DFT results

With HSE06 hybrid DFT, we obtain for O6 Si1 Te2 (P2₁, no. 4) a calculated E_gap of 4.67 eV. Calculations on Ti2Ta3C4F (P-3m1) with r2SCAN+rVV10 yield a net magnetization of 0.00 μ_B/atom. Calculations on Er4Rh7Sn6 (Im-3m) with DFT (PBE) yield a compression modulus of 122 GPa. With DFT (PBE), we obtain for Sr6Sn2NH (Fm-3m) a calculated E_gap of 0.15 eV. Calculations on Cr1 H4 Na1 (P2₁, no. 4) with r2SCAN meta-GGA yield an E_f of -0.08 eV atom⁻¹. Calculations on Ag2 Bi1 Cs1 (I4₁/amd, no. 141) with DFT (PBEsol) yield a volume per atom of 39.2 Å³ per atom. Calculations on Br3 Mo1 Se1 (C2/m, no. 12) with r2SCAN+rVV10 yield a net magnetization of 0.00 μ_B/atom. Calculations on ZrCl2 (P-3m1) with r2SCAN+D4 yield a net magnetization of 0.00 μ_B/atom. With spin-polarised G₀W₀@HSE06, we obtain for cubic perovskite KVF₃ an energy of the lowest unoccupied d state relative to the CBM (G0W0 on HSE06) of 2.35 eV. Calculations on H1 Na1 O3 Si1 (P1, no. 1) with HSE06 hybrid DFT yield a calculated direct gap Eg^dir of 6.61 eV. With r2SCAN meta-GGA, we obtain for Co1 Ge1 Li1 (P3̄m1, no. 164) a maximum on-site magnetic moment of 0.84 μ_B, a spontaneous magnetization of 0.00 T, a modulus of the electron spin polarization P(EF) of 0.0 % and a magnetic energy difference ΔE = E_other − EFM (lowest-energy other order) of -14 meV per magnetic atom. With r2SCAN meta-GGA, we obtain for Bi1 F7 Mg1 (Imma, no. 74) a volume per atom of 16.4 Å³ per atom. With DFT (PBE), we obtain for Co10 Lu1 Y1 (P6/mmm, no. 191) a net magnetization of 1.19 μ_B/atom. With r2SCAN meta-GGA, we obtain for Ga1 Ge5 Mo2 Re1 (I4mm, no. 107) a calculated E_gap of 0.00 eV. Calculations on Ga1 Ir4 Mn2 Zn1 (P4/mmm, no. 123) with r2SCAN, by a search for non-collinear orders yield a total magnetic moment allowing for noncollinear order of 0.00 μB per formula unit. Calculations on Fe1 Li3 P2 (Pn3̄m, no. 224) with DFT (PBE) yield a maximum on-site magnetic moment of 2.94 μ_B, a spontaneous magnetization of 0.00 T and a magnetic energy difference ΔE = E_other − EFM (lowest-energy other order) of -370 meV per magnetic atom.